First-principles data

Compound & Symmetry & Case & Functional & Remark & Work-function shift Δφ with respect to the clean surface [eV] \\
\hline
ruthenium metal & P63/mmc & S atom adsorption on the (0001) surface, unreconstructed, with the B step (close-packed, with a triangular microfacet), on the vicinal (01-19) surface with terraces 10.5 Å wide on average, between A and B steps in turn, one S per 8.1 Å of step, with S at the step, in an fcc hollow, bonded to 1 Ru of the terrace and 2 Ru of the step's edge & DFT-PBEsol & converged only to about 0.04 eV & 0.12 \\
Cu & Fm-3m & solute Ge on the (100) surface, unreconstructed, with the step along [011], on the vicinal (9 -1 1) surface with terraces 11.4 Å wide, one Ge per 7.6 Å of step, with Ge in place of a step-edge Cu atom & DFT-PBEsol & converged only to about 0.04 eV & 0.06 \\
molybdenum & Im-3m & Au solute atom at the (110) surface, unreconstructed, with the step along [1-11], on the vicinal (5 4 -1) surface with terraces 11.5 Å wide, one Au per 8.1 Å of step, with Au in place of a top-layer Mo atom in the terrace's middle & DFT-PBEsol & converged only to about 0.04 eV & 0.03 \\
Co & Fm-3m & solute Si on the (111) surface, unreconstructed, with the B step (close-packed, with a triangular microfacet), on the vicinal (332) surface with terraces 11.3 Å wide, one Si per 7.3 Å of step, with Si in place of a top-layer Co atom in the terrace's middle & DFT-PBEsol & converged only to about 0.04 eV & 0.00 \\